DFT results

| crystal | space group | system | theory | remark | formation enthalpy [eV atom⁻¹] |
|---|---|---|---|---|---|
| B$_{2}$SbAs | Cm | Cm order with 44% unlike pairs | PBEsol | - | 0.22 |
| ordered Ru$_{2}$Si$_{1.5}$Ge$_{1.5}$ | C222 | - | LDA | doubtful: it includes the strain energy of another functional's geometry | -0.48 |
| W$_{2}$TiMoS$_{8}$ | Pmm2 | - | SevenNet-0 (machine-learned potential) | doubtful: it includes the strain energy of another functional's geometry | -0.95 |
| SnBiAs$_{2}$ | R3m | - | rVV10 | - | 0.05 |
| PtTiGeSi | P4mm | - | PBEsol | - | -0.52 |
| LuCoAl$_{4}$ | Cmcm | - | LDA | doubtful: it includes the strain energy of another functional's geometry | -0.52 |
| ZrTi3Si2 | Fmm2 | - | HSE06 | doubtful: it includes the strain energy of another functional's geometry | -0.73 |
| MoRu3Si2 | P4/mmm | - | r²SCAN+rVV10 | - | -0.48 |